* HfZr3O8 (P-4m2): vdW-DF formation energy -3.66 eV per atom
* HfWTi<sub>2</sub>O<sub>8</sub> (No. 47): LDA (remark: doubtful: it includes the strain energy of another functional's geometry) formation energy -3.19 eV per atom
* Al<sub>3</sub>B<sub>5</sub>Sb<sub>8</sub> (No. 44): PBE (remark: doubtful: it includes the strain energy of another functional's geometry) formation energy 0.59 eV per atom
* ordered Sc<sub>0.5</sub>Ga<sub>0.5</sub>N (No. 166): rev-vdW-DF2 (remark: doubtful: it includes the strain energy of another functional's geometry) formation energy -1.12 eV per atom
* MgHg<sub>2</sub>PAs (No. 156): PET-MAD-S 1.6 (machine-learned potential) formation energy 0.02 eV per atom
* TlCuMnN2 (P-4m2): r2SCAN formation energy 0.22 eV per atom
* KScRu<sub>2</sub>O<sub>6</sub> (No. 38): r2SCAN (remark: doubtful: it includes the strain energy of another functional's geometry) formation energy -1.75 eV per atom
* Pb<sub>3</sub>HfZr<sub>2</sub>O<sub>9</sub> (No. 65): LDA formation energy -2.82 eV per atom
* MgZn<sub>2</sub>S<sub>2</sub>Se (No. 156): PBEsol formation energy -0.95 eV per atom
* Hf<sub>2</sub>TaNbN<sub>4</sub> (No. 187): PET-MAD-S 1.6 (machine-learned potential) formation energy -1.63 eV per atom
* MgCdSn<sub>2</sub>O<sub>6</sub> (No. 31): PBE (remark: doubtful: it includes the strain energy of another functional's geometry) formation energy -1.54 eV per atom
* NbN (Fm-3m): PBEsol formation energy -1.20 eV per atom; vs expt.: NbN (phase not stated): formation enthalpy = -59 kcal/mol (298 K)
* Sc2Al (P63/mmc): r2SCAN formation energy -0.39 eV per atom
* SnPtS4 (P2/m): PET-OMat-S (machine-learned potential) (remark: doubtful: it includes the strain energy of another functional's geometry) formation energy -0.38 eV per atom
* CoNi<sub>3</sub>Ge<sub>2</sub>Si<sub>2</sub> (No. 6): PBE (remark: doubtful: it includes the strain energy of another functional's geometry) formation energy -0.38 eV per atom
* ordered Sc<sub>0.75</sub>In<sub>0.25</sub>N (No. 11): PBEsol formation energy -1.51 eV per atom